Calculated properties

| Formula | Space group | System | Theory | Remark | Result |
|---|---|---|---|---|---|
| rutile TiO2 with 2 Sc for Ti and 1 O vacancy in 8 formula units | - | lowest arrangement found, stress-free, space group Imm2, the ideal rutile cell's axes a ≤ b, single domain at 0 K and fixed strain | LDA | the same calculation in r2SCAN+rVV10 missed its lab check; undoped rutile TiO2 comes out much too soft | permittivity between fields of ±1 MV/cm (along c) 38.9; polarization induced by 1 MV/cm (along c) 3.36 μC/cm²; energy density stored at 1 MV/cm (along c) 1.68 J/cm³ |
| hexagonal lanthanum oxide | P-3m1, No. 164 | zinc-on-lanthanum substitution, net spin 1 μB at charge 0 and 0 μB at charge -1 | HISS | the same atoms are lower as another defect; such values missed their lab check | vertical emission energy if radiative (electron capture at charge 0) 3.31 eV; vertical photoionization energy (electron release from charge -1) 5.70 eV |
| glassy InGaZnO4 | - | O atom (bonded to 2 In and 1 Zn; 3.60 Å from the defect) at an O vacancy holding one H (charge +1; as H on metal; the missing O was bonded to 3 In and 1 Ga; nearest metals Ga at 1.9 Å, In at 2.2 Å, In at 2.4 Å, In at 2.6 Å and Ga at 3.6 Å) | LAK on r²SCAN geometries | such values missed their lab check; a learned potential made the glass | quadrupole coupling C_Q of ¹⁷O 3.46 MHz |
| InGaZnO4 (R3m) with Hf on 6.25% of the Zn sites (7.7×10²⁰ cm⁻³) | - | crystal with Ga and Zn in separate layers, periodic array of neutral dopants, at the undoped r2SCAN lattice, no spin-orbit coupling | LAK on r²SCAN geometries | the same calculation in HSE06 missed its lab check | rise of the absorption edge (undoped host with as many electrons in rigid bands) 1.409 eV; optical effective mass (undoped host with as many electrons in rigid bands) 0.497 m_e; unscreened plasma energy (undoped host with as many electrons in rigid bands) 2.06 eV |
| rhombohedral Bi2Te3 | R-3m | B on Te's site, on the 6c site with 3 Bi + 2 Te neighbours at a mean 3.36 Å | HSE06 | - | distance from the B atom to its nearest neighbour, Te (charge +3) 2.27 Å; displacement of the B atom from the lattice site (charge +3) 2.75 Å; distance from the B atom to its nearest neighbour, Te (charge -1) 2.28 Å; displacement of the B atom from the lattice site (charge -1) 2.69 Å |
| SiO2-covered Si(001) (model #4) | - | O atom (bonded to 2 Si at 1.61 Å with an angle of 142°; 2.5 Å into the amorphous SiO2 from the interface) in a stack | r²SCAN ΔSCF on HSE06 geometries | atoms' shifts narrowly missed their lab check; one small model of the interface | core-level O 1s binding-energy shift (relative to the mean line inside the amorphous SiO2) -0.23 eV |
| Gd,F-codoped monoclinic Hf0.5Zr0.5O2 (P21/c) with Gd on 6.25% of cation sites and F on 3.12% of anion sites | - | stress-free, one quasi-random Hf15Zr15Gd2O62F2 cell | LDA | not checked against measurements | shortest edge of the pseudocubic cell 5.102 Å; middle edge of the pseudocubic cell 5.177 Å; longest edge of the pseudocubic cell 5.252 Å |
| Ir6/Ru(0001) | - | lowest flat-lying form | r²SCAN+rVV10 | - | shortest Ir-Ir distance within the cluster 2.59 Å; shortest distance to a surface Ru atom 2.50 Å; net Bader charge on the cluster -1.26 e; net Hirshfeld spin moment on the cluster 2.4 μB; adhesion energy against the free cluster frozen in this shape (positive if bound) 20.55 eV |
| clean anatase TiO2(101) | - | O atom (bonded to Mo) of intact adsorbed MoO2Cl2, coverage 0.86 per nm² | r²SCAN+rVV10 | partly dissociated, with a bond stretched by over 18% | bond length O-Mo 1.67 Å; height above the adsorbate-free surface's top heavy atom 2.7 Å |
| α-cristobalite SiO2(101) with 4.9 single silanols per nm² | - | ordered monolayer of the aminosilane C11H19NSi (O-H* + R-SiMe2(NMe2) → O-SiMe2R* + HNMe2, R = benzyl), 2.45 molecules per nm², 2 per cell | r²SCAN+rVV10 on rev-vdW-DF2 geometries | not checked against measurements | reaction energy per molecule (from the uncoated surface and the gas, negative if favourable) -1.17 eV |
| BaCu4As2 | R-3m, No. 166 | r2SCAN structure | HSE06 + Boltzmann transport with a constant mean free path | the same calculation in r2SCAN missed its lab check | ordinary weak-field Hall coefficient at 295 K (negative if electron-like) (field along a) -19.8 ×10⁻¹⁰ m³/C; ordinary weak-field Hall coefficient at 295 K (negative if electron-like) (field along c) 10.7 ×10⁻¹⁰ m³/C; ordinary weak-field Hall coefficient at 295 K (negative if electron-like) (averaged over directions) -9.64 ×10⁻¹⁰ m³/C |
| O_i near the a-Al2O3/a-InGaZn4O7 interface | - | 7.0 Å into the amorphous InGaZn4O7 from interface 2, bonded to 1 In + 3 Zn at charge +2, bonded to 1 Ga + 2 In + 1 Zn at charge -2 | HSE06 | one site in one model; the defect moves or rebonds away from this site | net spin moment (charge state +1) 1 μB; length of the O atom's shortest bond, to Zn (charge state +1) 1.943 Å; intrinsic atomic orbital (IAO) charge of the O atom (charge state +1) -1.24 e; largest Hirshfeld spin of one atom, on O (charge state +1) 0.45 μB |
| Sn-segregated Mo(110)/TiN(001) coincidence interface | - | one solute atom per 0.84 nm², matched at 12:10 surface cells, rotated by 26.2°, TiN strained by -1.9% and -4.1% | r2SCAN | not checked against measurements; an idealized interface, with no sites tried inside the TiN; the fracture surfaces are metastable | free-surface segregation energy from a substitutional site in bulk Mo (negative if bound) (solute on the TiN fracture surface) 0.13 eV |
| Si0.5Ge0.5(100), with OH on each dimer's Si and H on its Ge, on alternate sides of the row, after replacing 0.8 OH per nm² by Cl | - | reaction OH(surface) + HCl(g) → Cl(surface) + H2O(g), 1.23 nm² cell | rev-vdW-DF2//r²SCAN+rVV10 | r2SCAN+rVV10 missed its lab check on metals; one random arrangement of the alloy | mean reaction energy (from zero up to this coverage) -0.29 eV |
| aqueous cleavage of the Si-Si bond of Si(OH)-Si under the dimer of a nine-atom cage cut from Si(100) and capped with H (a cluster model of silicon) by F⁻ | - | 3 further explicit waters, etchant at 1 mol/L, associative path | B3LYP-D4/C-PCM | this method missed its lab check | Gibbs energy rise at 25 °C (between the two points that set ωB97M-V's barrier) 55.1 kJ/mol |
| In-Zn-O in the amorphous phase (In:Zn at. ratio 1:3) | - | O atom (neighbours Zn at 1.99 Å (which has 4 O), In at 2.06 Å (4 O), In at 2.18 Å (5 O), In at 2.44 Å (5 O); 2.7 Å from the defect) at an O vacancy (charge 0; the missing O was bonded to 2 In and 1 Zn; nearest metals Zn at 1.6 Å, In at 1.9 Å, In at 2.3 Å, Zn at 2.7 Å and Zn at 3.1 Å) | r2SCAN | such values missed their lab check; a learned potential made the glass; it may ionize in a larger cell | quadrupole coupling C_Q of ¹⁷O -1.83 MHz; field-gradient asymmetry η 0.47 |
| aqueous cleavage of the Ga-O bond of Ga(OH)2(H2O)-OSn(OH)3 (a cluster model of an oxide of In, Ga, Zn or Sn, such as IGZO or ITO) by HF with H3O⁺ | - | 3 further explicit waters, etchant at 1 mol/L, its parts already together, a path on which the metal first binds the new group | ωB97M-V/SMD//B3LYP-D4 | this method missed its lab check; the change with temperature is unreliable; the metal has fewer neighbors than in many solids, so may react far more easily than its film; the metal may hold too few waters; ωB97M-V's barriers on metals are below measured ones; forms with a further bridge, which can be much lower, were left out | Gibbs energy barrier at 80 °C (largest rise from the reactants or any minimum reached first) 27.2 kJ/mol; log10 of the Eyring rate per bond in s⁻¹ (80 °C, 1 mol/L of preassociated etchant) 8.8 |
| wurtzite aluminum nitride | - | interstitial sodium, charge +1 | PBEsol | - | on-site force constant of Na (softest direction) 13.7 eV/Å²; on-site force constant of Na (intermediate direction) 19.1 eV/Å²; on-site force constant of Na (stiffest direction) 19.1 eV/Å² |
| 5-layer stack of WSe2 in AbA BcB CbC AcA CaC stacking | - | sites lettered from the bottom, anions in capitals | LDA | not checked against measurements | mean electrostatic potential at layer 2's atoms minus layer 1's (from the bottom) -50.7 mV; mean electrostatic potential at layer 3's atoms minus layer 2's (from the bottom) -0.2 mV; mean electrostatic potential at layer 4's atoms minus layer 3's (from the bottom) 63.0 mV; mean electrostatic potential at layer 5's atoms minus layer 4's (from the bottom) -12.1 mV |
| beta-gallium oxide | C2/m, No. 12 | mercury-on-gallium substitution, on the Ga site with 6 O neighbours at a mean 2.00 Å, net spin 1 μB at charge 0 and 0 μB at charge -1 | HSE06 | such energies were too low in their lab check | vertical emission energy if radiative (electron capture at charge 0) 1.53 eV; vertical photoionization energy (electron release from charge -1) 3.50 eV |
| the gas-phase reaction LaMe3 + NH3 → LaMe2(NH2) + CH4 | - | - | ωB97M(2)//PBE0-D3(BJ) | not checked against measurements; the reactants first form a complex; the barrier from the reactants' complex may be much higher | activation enthalpy at 298 K (one step, from separated reactants) -43.0 kJ/mol |
| Ta (tantalum) | Im-3m, No. 229 | - | r²SCAN + spin-orbit coupling | not checked against measurements | squared Drude plasma energy 75.7 eV² |
| amorphous-state GaF3 | - | reaction Ga(acac)* + F* + Sn(acac)2(g) → Ga(acac)2* + SnF(acac)(g) at a top Ga atom (originally bonded to 5 F), 1.39 nm² cell | HSE06-D3(BJ)//r²SCAN+rVV10 | not checked against measurements; a state may be metastable; one site of one small amorphous model | reaction energy of the ligand's uptake -0.39 eV |
| gas-phase dissociative ionization e⁻ + Hdmae → NMe2⁺ + CH2CH2OH + 2 e⁻ | - | parent molecule: 2-dimethylaminoethanol | CCSD(T)//ωB97X-D3(BJ) | a ground state's spin is unsure; the ion is taken intact, though it has a lower isomer | thermochemical threshold energy at 0 K 12.39 eV |
| anatase-type TiO2 containing 2 interstitial H and 2 Ti-site Ga for every 8 formula units | - | lowest arrangement found, stress-free, space group P21, the ideal anatase cell's axes a ≤ b, single domain at 0 K and fixed strain | r²SCAN+rVV10 with PBEsol's Born charges and ε∞ | this method missed its lab check | permittivity between fields of ±1 MV/cm (along b) 44.2; polarization induced by 1 MV/cm (along b, in the stiffer sense) 3.76 μC/cm²; energy density stored at 1 MV/cm (along b, in the stiffer sense) 1.85 J/cm³; polarization induced by 1 MV/cm (along b, in the softer sense) 3.88 μC/cm²; energy density stored at 1 MV/cm (along b, in the softer sense) 1.94 J/cm³ |
| bare monoclinic HfO2(-111) | - | O atom (bonded to H and C, and to Hf of the surface; donating an H bond to O) of intact adsorbed acetylacetone (enol), coverage 0.76 per nm² | r²SCAN ΔSCF on r²SCAN+rVV10 geometries | not checked against measurements; at best metastable, as a reacted form is lower | core-level O 1s binding-energy shift (relative to O bonded to H and C in gaseous Hacac) -0.70 eV; initial-state part of the O 1s shift (relative to O bonded to H and C in gaseous Hacac) 0.66 eV; final-state (screening) part of the O 1s shift (relative to O bonded to H and C in gaseous Hacac) -1.36 eV |
| Si adatom on the Si/Ti-terminated (110) surface of FeB-type TiSi | - | ideal cut | PBEsol | the same calculation in r2SCAN missed its lab check on pure metals' adatoms; another, rearranged cut of this plane is lower; this ideal face wouldn't be stable in equilibrium | migration barrier (along [001]) 1.40 eV; migration barrier (across [001]) 1.62 eV |
| gaseous ZnMe2(SMe2)⁺ | - | doublet, cation of: (dimethyl sulfide)dimethylzinc | ωB97X-D3(BJ) | - | Hirshfeld charge on the Zn atom 0.50 e; least positive Hirshfeld charge on one methyl ligand -0.09 e; most positive Hirshfeld charge on one methyl ligand 0.15 e; Hirshfeld charge on the dimethyl sulfide ligand 0.45 e; Hirshfeld spin population on the Zn atom 0.13; lowest Hirshfeld spin population on one methyl ligand 0.14 |
| Si on Ga's site near the interface of Si3N4 on the polar faces of GaN | - | 5.9 Å into the GaN from interface 1, the Ga face, (0001), of GaN against Si3N4, at a site bonded to 4 N | TASK | one site in one model; shallow levels aren't counted | stable charge across the gap of GaN 1 e |
| gaseous SnH3(SMe) | - | name: trihydrido(methanethiolato)tin | ωB97X-D3(BJ) | - | zero-point energy 1.633 eV |
| the reaction (CH3)3CNH* → (CH3)3CN* + H* on Mo(321) | - | - | rev-vdW-DF2 | - | N-H distance in the transition state (breaking bond) 1.36 Å; magnitude of the transition state's imaginary frequency (rigid slab) 1160 cm-1; net Bader charge on the adsorbate in the transition state -0.85 e; zero-point correction to the forward barrier -0.20 eV |
| the gas-phase dissociation Ga(EtCp)Me2⁻ → GaMe2 + EtCp⁻ | - | - | ωB97M-V//ωB97X-D3(BJ) | not checked against measurements | dissociation energy at 0 K 1.34 eV |